Simulation summary

optB88-vdW on rev-vdW-DF2 geometries gives an ordered monolayer of the thiol C12H26S (R-SH → RS* + ½ H2, R = dodecyl) on clean Re(0001) (remark: not checked against measurements; a small difference, which magnifies errors) a ΔE per added molecule (3.81 → 4.36 molecules/nm², ΔE < 0 favorable) of -2.9 eV and a ΔE per added molecule (4.36 → 5.08 molecules/nm², ΔE < 0 favorable) of -2.0 eV.
r2SCAN+rVV10 on rev-vdW-DF2 geometries gives an ordered monolayer of the phosphonic acid C11H26NO3P (R-PO(OH)2 → RPO3H* + ½ H2, R = 11-aminoundecyl) on clean Ir(111) (remark: not checked against measurements; a thicker slab probably binds a little more strongly; a small difference, which magnifies errors) a ΔE per added molecule (3.93 → 4.49 molecules/nm², ΔE < 0 favorable) of -2.3 eV and a ΔE per added molecule (4.49 → 5.24 molecules/nm², ΔE < 0 favorable) of -2.2 eV.
r2SCAN+rVV10 on rev-vdW-DF2 geometries predicts that an ordered monolayer of the silanetriol C10H7F17O3Si (O-H* + R-Si(OH)3 → O-Si(OH)2R* + H2O, R = 1H,1H,2H,2H-perfluorodecyl) on α-quartz SiO2(10-10) with 7.6 vicinal silanols per nm² (remark: not checked against measurements; the silanes aren't cross-linked; a small difference, which magnifies errors) has a ΔE per added molecule (2.55 → 3.82 molecules/nm², ΔE < 0 favorable) of -1.5 eV.
r2SCAN+rVV10 on rev-vdW-DF2 geometries gives an ordered monolayer of the carboxylic acid C11H5F17O2 (R-COOH → RCOO* + ½ H2, R = 1H,1H,2H,2H-perfluorodecyl) on bare Cu(110) (remark: not checked against measurements; a thicker slab binds a little more weakly; a small difference, which magnifies errors) a ΔE per added molecule (2.79 → 3.19 molecules/nm², ΔE < 0 favorable) of -1.9 eV and a ΔE per added molecule (3.19 → 3.72 molecules/nm², ΔE < 0 favorable) of -2.3 eV.
optB88-vdW on rev-vdW-DF2 geometries predicts that an ordered monolayer of the phosphonic acid C6H6F9O3P (R-PO(OH)2 → RPO3H* + ½ H2, R = 1H,1H,2H,2H-perfluorohexyl) on bare RuAl(110) surface (remark: not checked against measurements; r2SCAN+rVV10's magnetism here may be an artefact; a small difference, which magnifies errors) has a ΔE per added molecule (2.28 → 2.66 molecules/nm², ΔE < 0 favorable) of -2.5 eV and a ΔE per added molecule (2.66 → 3.19 molecules/nm², ΔE < 0 favorable) of -3.2 eV.
BEEF-vdW on rev-vdW-DF2 geometries gives an ordered monolayer of the phosphonic acid C11H23O3P (R-PO(OH)2 → RPO3H* + H*, R = undec-10-enyl, H* on a surface anion) on clean monoclinic ZrO2(-111) (remark: not checked against measurements; a small difference, which magnifies errors; at one density or more, a proton has passed between the heads, so the equation gives their average form; at one density or more, protons moved, so the layer isn't quite the equation's product) a ΔE per added molecule (2.25 → 4.51 molecules/nm², ΔE < 0 favorable) of -1.4 eV.
r2SCAN+rVV10 on rev-vdW-DF2 geometries gives an ordered monolayer of the aminosilane C15H35NSi (O-H* + R-SiMe2(NMe2) → O-SiMe2R* + HNMe2, R = undecyl) on 4H-SiC(0001), with one OH on each top Si atom (remark: not checked against measurements; on the hexagonally stacked one of this polytype's two terraces; a small difference, which magnifies errors) a ΔE per added molecule (2.04 → 2.44 molecules/nm², ΔE < 0 favorable) of -0.2 eV.
rev-vdW-DF2 predicts that an ordered monolayer of the amine C12H27N (R-NH2 → RNH2*, R = dodecyl) on clean Pt(111) (remark: not checked against measurements; a small difference, which magnifies errors) has a ΔE per added molecule (3.75 → 4.28 molecules/nm², ΔE < 0 favorable) of -0.9 eV and a ΔE per added molecule (4.28 → 5.00 molecules/nm², ΔE < 0 favorable) of -1.3 eV.
r2SCAN+rVV10 on rev-vdW-DF2 geometries predicts that an ordered monolayer of the alkene C14H28 (C-H* + R-CH=CH2 → C-CH2CH2R*, R = dodecyl) on H-passivated diamond(111) surface, with every outermost C atom capped by one H (remark: not checked against measurements; a small difference, which magnifies errors) has a ΔE per added molecule (3.65 → 4.56 molecules/nm², ΔE < 0 favorable) of -1.9 eV and a ΔE per added molecule (4.56 → 5.21 molecules/nm², ΔE < 0 favorable) of -1.1 eV.
rev-vdW-DF2 predicts that an ordered monolayer of the alcohol C4H10O (R-OH → RO* + ½ H2, R = butyl) on bare Rh(111) (remark: not checked against measurements; a small difference, which magnifies errors) has a ΔE per added molecule (4.02 → 4.60 molecules/nm², ΔE < 0 favorable) of 0.1 eV and a ΔE per added molecule (4.60 → 5.36 molecules/nm², ΔE < 0 favorable) of -0.2 eV.
rev-vdW-DF2 gives an ordered monolayer of the sulfonic acid C4H10O3S (R-SO3H → RSO3* + H*, R = butyl, H* on a surface anion) on bare α-Al2O3(1-102) (remark: not checked against measurements; a small difference, which magnifies errors) a ΔE per added molecule (2.74 → 4.11 molecules/nm², ΔE < 0 favorable) of -3.7 eV.
BEEF-vdW on rev-vdW-DF2 geometries predicts that an ordered monolayer of the amine C12H27N (R-NH2 → RNH2*, R = dodecyl) on bare WC(0001), ending in W (remark: not checked against measurements; a small difference, which magnifies errors) has a ΔE per added molecule (3.90 → 4.55 molecules/nm², ΔE < 0 favorable) of -1.8 eV and a ΔE per added molecule (4.55 → 5.47 molecules/nm², ΔE < 0 favorable) of 0.5 eV.
optB88-vdW on rev-vdW-DF2 geometries predicts that an ordered monolayer of the phosphonic acid C12H24F3O3P (R-PO(OH)2 → RPO3H* + H*, R = 12,12,12-trifluorododecyl, H* on a surface anion) on pristine (110) surface of rutile TiO2 (remark: not checked against measurements; sensitive to the slab's thickness; a small difference, which magnifies errors; at one density or more, protons moved, so the layer isn't quite the equation's product) has a ΔE per added molecule (2.61 → 3.49 molecules/nm², ΔE < 0 favorable) of -3.2 eV.
rev-vdW-DF2 predicts that an ordered monolayer of the phosphonic acid C12H27O3P (R-PO(OH)2 → RPO3H* + ½ H2, R = dodecyl) on clean Ti(0001) (remark: not checked against measurements; r2SCAN+rVV10's magnetism here may be an artefact; a small difference, which magnifies errors; at one density or more, without spin, though the layer may be magnetic; at one density or more, a packing that reacted further is lower, so the layer may not last) has a ΔE per added molecule (3.85 → 4.49 molecules/nm², ΔE < 0 favorable) of -5.3 eV.
rev-vdW-DF2 gives an ordered monolayer of the phosphonic acid C7H9O3P (R-PO(OH)2 → RPO3H* + ½ H2, R = benzyl) on clean Ta(110) (remark: not checked against measurements; a small difference, which magnifies errors) a ΔE per added molecule (3.72 → 4.35 molecules/nm², ΔE < 0 favorable) of -2.7 eV and a ΔE per added molecule (4.35 → 5.21 molecules/nm², ΔE < 0 favorable) of -0.1 eV.
rev-vdW-DF2 gives an ordered monolayer of the alcohol C12H26O (R-OH → RO* + ½ H2, R = dodecyl) on clean Co(0001) (remark: not checked against measurements; a small difference, which magnifies errors) a ΔE per added molecule (3.81 → 4.76 molecules/nm², ΔE < 0 favorable) of -1.8 eV and a ΔE per added molecule (4.76 → 5.44 molecules/nm², ΔE < 0 favorable) of -0.6 eV.
rev-vdW-DF2 predicts that an ordered monolayer of the phosphonic acid C4H11O3P (R-PO(OH)2 → RPO3H* + H*, R = butyl, H* on a surface anion) on bare RuO2(110) (remark: not checked against measurements; r2SCAN+rVV10's magnetism here may be an artefact; a small difference, which magnifies errors; at one density or more, a proton has passed between the heads, so the equation gives their average form; at one density or more, without spin, though the layer may be magnetic) has a ΔE per added molecule (2.55 → 3.40 molecules/nm², ΔE < 0 favorable) of -1.6 eV.
BEEF-vdW on rev-vdW-DF2 geometries predicts that an ordered monolayer of the phosphonic acid C18H39O3P (R-PO(OH)2 → RPO3* + H2, R = octadecyl) on bare Ag(111) (remark: not checked against measurements; a small difference, which magnifies errors) has a ΔE per added molecule (3.47 → 3.97 molecules/nm², ΔE < 0 favorable) of 3.0 eV and a ΔE per added molecule (3.97 → 4.63 molecules/nm², ΔE < 0 favorable) of 1.3 eV.
optB88-vdW on rev-vdW-DF2 geometries gives an ordered monolayer of the thiol C8H18S (R-SH → RS* + ½ H2, R = octyl) on clean Ni(111) (remark: not checked against measurements; a small difference, which magnifies errors) a ΔE per added molecule (3.85 → 4.81 molecules/nm², ΔE < 0 favorable) of -2.3 eV and a ΔE per added molecule (4.81 → 5.50 molecules/nm², ΔE < 0 favorable) of -2.8 eV.
rev-vdW-DF2 predicts that an ordered monolayer of the phosphonic acid C10H6F17O3P (R-PO(OH)2 → RPO3H* + H*, R = 1H,1H,2H,2H-perfluorodecyl, H* on a surface anion) on pristine (0001) surface of hexagonal La2O3 (remark: not checked against measurements; a small difference, which magnifies errors; at one density or more, protons moved, so the layer isn't quite the equation's product; at one density or more, includes a rearrangement of the surface) has a ΔE per added molecule (2.49 → 2.99 molecules/nm², ΔE < 0 favorable) of -4.4 eV and a ΔE per added molecule (2.99 → 3.74 molecules/nm², ΔE < 0 favorable) of -3.3 eV.
optB88-vdW on rev-vdW-DF2 geometries predicts that an ordered monolayer of the phosphonic acid C6H7O3P (R-PO(OH)2 → RPO3H* + H*, R = phenyl, H* on a surface anion) on bare AlN(10-10) (remark: not checked against measurements; a small difference, which magnifies errors; at one density or more, protons moved, so the layer isn't quite the equation's product; at one density or more, the molecules pull a cation off the surface, and may etch it) has a ΔE per added molecule (3.24 → 4.32 molecules/nm², ΔE < 0 favorable) of -3.7 eV.
rev-vdW-DF2 gives an ordered monolayer of the phosphonic acid C2H7O3P (R-PO(OH)2 → RPO3H* + H*, R = ethyl, H* on a surface anion) on uncovered (10-10) surface of hexagonal wurtzite-type ZnO (remark: not checked against measurements; a small difference, which magnifies errors; at one density or more, protons moved, so the layer isn't quite the equation's product) a ΔE per added molecule (2.39 → 2.98 molecules/nm², ΔE < 0 favorable) of -3.4 eV.
BEEF-vdW on rev-vdW-DF2 geometries predicts that an ordered monolayer of the thiol C6HF5S (R-SH → RS* + ½ H2, R = pentafluorophenyl) on bare Ru(0001) (remark: not checked against measurements; a small difference, which magnifies errors; at one density or more, a ring has leant over, and binds through its carbons) has a ΔE per added molecule (2.65 → 3.17 molecules/nm², ΔE < 0 favorable) of -2.8 eV and a ΔE per added molecule (3.17 → 3.97 molecules/nm², ΔE < 0 favorable) of -2.7 eV.
rev-vdW-DF2 gives an ordered monolayer of the alcohol C12H26O (R-OH → RO* + ½ H2, R = dodecyl) on bare TiN(100) surface (remark: not checked against measurements; a small difference, which magnifies errors) a ΔE per added molecule (3.20 → 3.74 molecules/nm², ΔE < 0 favorable) of -2.2 eV and a ΔE per added molecule (3.74 → 4.48 molecules/nm², ΔE < 0 favorable) of -2.2 eV.